Q: What does r²SCAN give for P at the Σ5 (310)[001] symmetric tilt grain boundary in bcc Mo (substituting on the most compressed Mo site, one solute atom per 0.78 nm²) (remark: this method missed its lab check)?
A: The solute binding energy relative to a substitutional site in bulk Mo, negative if bound is -0.15 eV.